Within transition-state theory with Eckart tunneling on PW6B95-D3(BJ)//ωB97X-D3(BJ), the gas-phase protolysis GeCl4 + CH3CH2OH → GeCl3OCH2CH3 + HCl (remark: the same calculation in ωB97M-V missed its lab check on rates) is found to have a base-10 logarithm of the limiting high-pressure rate constant k∞ in cm³ molecule⁻¹ s⁻¹ at 100 °C of -23.9, a base-10 logarithm of the limiting high-pressure rate constant k∞ in cm³ molecule⁻¹ s⁻¹ at 200 °C of -22.0, a base-10 logarithm of the limiting high-pressure rate constant k∞ in cm³ molecule⁻¹ s⁻¹ at 300 °C of -20.7 and a base-10 logarithm of the limiting high-pressure rate constant k∞ in cm³ molecule⁻¹ s⁻¹ at 400 °C of -19.7.
An O atom (bonded to 1 In and 3 Zn; 3.89 Å from the defect) at an O vacancy holding two H (charge +2; as one H on metal and a hydroxyl; the missing O was bonded to 2 In and 2 Zn; nearest metals In at 2.1 Å, In at 2.1 Å, Zn at 2.2 Å, Zn at 2.5 Å and Ga at 3.4 Å) in InGaZnO4 quenched into the amorphous state at 3 K ps⁻¹ was studied in LAK on r2SCAN geometries (remark: such values missed their lab check; a learned potential made the glass), where its ¹⁷O NMR quadrupolar coupling parameter C_Q equals -2.78 MHz.
Within r2SCAN on HSE06 geometries, substitutional vanadium on the Si site complexed with a H interstitial defect in 4H-silicon carbide (4H polytype, charge 0, spin 1, on the quasi-cubic site of Si, about Cs symmetry, nucleus: Si with 4 C at 1.84 to 1.93 Å, 2.73 Å from the atom with the most spin, mean of 2 alike) is found to have a site spin magnetisation (Voronoi-cell integration) of 0.017 electrons.
Within r²SCAN, a Ga atom (bonded to 4 O at 1.82 to 1.88 Å) in amorphous In-Ga-O with In:Ga = 1:1 (quenched structure 7, no defects) (remark: such values missed their lab check; a learned potential made the glass) is found to have a quadrupole interaction constant C_Q of the ⁷¹Ga nucleus of 10.4 MHz and an EFG tensor asymmetry of 0.44.
A Ga atom (with a share of the trapped electrons; neighbours O at 1.86, 1.93 and 1.94 Å; nearest metal Ga at 2.49 Å; 3.1 Å from the defect) at interstitial H (charge -1; as a hydroxyl; nearest metals In at 2.3 Å, Ga at 2.5 Å, Ga at 2.6 Å, Ga at 2.7 Å and Zn at 3.0 Å) in amorphous mixed oxide of indium, gallium and zinc in the atomic proportions 2:3:1 was studied in LAK ΔSCF on r2SCAN geometries (remark: not checked against measurements; a learned potential made the glass; metals trap two of the electrons, and in HSE06 such forms are almost never as stable as charge +1; includes a lasting rearrangement of the glass; without the cell's charged background, about 0.2 eV higher per unit of positive charge), where its Ga 2p binding energy relative to the average for gallium in the defect-free film equals -0.40 eV.
Within harmonic transition-state theory on rev-vdW-DF2, the dissociation of adsorbed HCOOH into adsorbed HCO and adsorbed OH on Ir(111) bearing 3.1 acetylacetonate ligands per nm² (1.61 nm² cell, acac: acetylacetonate) (remark: this method missed its lab check on clean surfaces' barriers; the layer rearranges into a lower form than its reference; the layer has a lower arrangement that the search missed; counts from the reactant's rearranged layer; the top may be too high, as its layer is in a higher form than the reactant's; the search may have missed a lower arrangement of the layer) is found to have a log10(k1/s⁻¹), forward step, T = 200 °C of 1.5, a log10(k1/s⁻¹), forward step, T = 300 °C of 3.1 and a log10(k1/s⁻¹), forward step, T = 400 °C of 4.2.
An O atom (bonded to 1 In, 2 Ga and 1 Zn; 3.62 Å from the defect) at an O vacancy holding one H (charge +1; as H on metal; the missing O was bonded to 2 Ga and 1 Zn; nearest metals Ga at 1.7 Å, Ga at 2.2 Å, Zn at 2.7 Å, Ga at 2.9 Å and Ga at 3.5 Å) in amorphous In-Ga-Zn oxide (In:Ga:Zn = 1:4:1) was studied in HSE06 on r2SCAN geometries (remark: such values missed their lab check; a learned potential made the glass), where its ¹⁷O NMR quadrupolar coupling parameter C_Q equals 5.19 MHz.
Within RPBE//rev-vdW-DF2, cyclo[C(CH3)N(CH3)SiHN(CH3)]* → SiHN(C(CH3)(NCH3))(CH3)* on Co(0001) (remark: DFT didn't follow the whole path) is found to have a barrier height from the adsorbed reactant to the transition state of 0.25 eV.
The recoil ejection of Ge from the surface of initially bare Ge(100), with buckled dimers (p(2×2)), then modified (added O: 0.8 per nm²) (kick along the outward normal to the Ge atom, which has 2 Ge-Ge and 1 Ge-O bonds to the surface and lies 0.07 Å below the highest atom, 1.28 nm² cell at 0 K) was studied in HSE06 on r2SCAN geometries (remark: the same calculation in r2SCAN missed its lab check on differences between elements' cohesive energies), where its energy to remove a neutral Ge atom to infinity without relaxation equals 5.91 eV.
Within HSE06 ΔSCF on r2SCAN geometries, substitutional O on the P site complexed with substitutional O on the P site in indium phosphide (charge 0, atom: In with 2 O at 2.69 to 2.70 Å and 2 P at 2.74 Å, 2.7 Å from the defect) (remark: such values missed their lab check, which had only other elements; one k-point can split like atoms by about 0.3 eV) is found to have an In 3d core-level binding energy shift from the defect-free crystal of -0.32 eV.
Substitutional Zn on the Hf site in zircon-type hafnium silicate (charge -1, spin 1/2, about Cs symmetry, nucleus: O with 1 Si at 1.67 Å and 1 Hf at 2.16 Å, with the most spin) was studied in DD-PBE0 on HSE06 geometries (remark: this charge is never the stable one), where its ¹⁷O hyperfine coupling (Axx + Ayy + Azz)/3 equals -50.8 MHz, its ¹⁷O anisotropic HFCC A_aniso (A∥ = A_iso + 2A_aniso) equals -118 MHz, its ¹⁷O quadrupole coupling constant equals -13.2 MHz and its site spin magnetisation (Voronoi-cell integration) equals 0.758 electrons.
Interstitial vanadium diffusion in tetragonal Ti2CN in No. 141 (ordered alloy) was studied in r²SCAN, where its q_Bader(V) at the transition state equals 1.08 e, its magnetic moment of V at the transition state equals 0 μB, its saddle-point relaxation volume equals 20.5 Å³, its shortest V–N separation in the transition-state geometry equals 1.79 angstrom, its shortest V–C separation in the transition-state geometry equals 1.89 angstrom and its shortest V–Ti separation in the transition-state geometry equals 2.09 angstrom.